TaBi₃O₇ in C222₁, no. 20, tungsten substitutional on tantalum, site fraction 1/4 / r²SCAN+D3(BJ) (remark: doubtful: it includes the strain energy of another functional's geometry) / substitutional energy: 3.58 eV
Sn₆Pd₆Ca in C2/m, no. 12, indium substitutional on tin (site 2 of 3), site fraction 1/12 / r²SCAN / substitutional energy: -0.26 eV
W₅Ta₄ in I4/mmm, no. 139, niobium substitutional on tungsten (next to 8 W), site fraction 1/15 / vdW-DF3-opt2 (remark: doubtful: it includes the strain energy of another functional's geometry) / substitutional energy: 0.06 eV
ordered Sn₀.₅Ge₀.₅ in R3m, no. 160, antimony substitutional on tin (site 1 of 4), site fraction 1/16 / BEEF-vdW (remark: doubtful: it includes the strain energy of another functional's geometry) / substitutional energy: 0.34 eV
CoSi in P21/c, Ir substituting for Co, 1 in 16 / BEEF-vdW (remark: doubtful: it includes the strain energy of another functional's geometry) / substitutional energy: 0.11 eV
Ni3Sn in P63/mmc, Sb substituting for Sn, 1 in 6 / MACE-MPA-0 (machine-learned potential) / substitutional energy: 0.12 eV
In5Al3N8 in Pm, S substituting for N (site 1 of 6), 1 in 16 / HSE / substitutional energy: 1.21 eV
V₂ZnO₄ in I4₁/amd, no. 141, manganese substitutional on vanadium, site fraction 1/8 / optB86b-vdW (remark: doubtful: it includes the strain energy of another functional's geometry) / substitutional energy: 1.77 eV
δ′-NbN in P63/mmc, H substituting for N, 1 in 18 / r²SCAN / substitutional energy: 3.26 eV
ordered Hf₀.₅Zr₀.₅S₁.₅Te₀.₅ in P3̄m1, no. 164, bromine substitutional on sulfur (site 3 of 3), site fraction 1/18 / r²SCAN (remark: doubtful: it includes the strain energy of another functional's geometry) / substitutional energy: 0.35 eV
ordered Ga₀.₁₂₅Al₀.₈₇₅Sb in P3m1, no. 156, tin substitutional on aluminum (site 3 of 7), site fraction 1/21 / PET-OMat-S (machine-learned potential) / substitutional energy: 0.71 eV
Sc₂BaTe₄ in Cmcm, no. 63, cadmium substitutional on scandium, site fraction 1/8 / r²SCAN / substitutional energy: 3.29 eV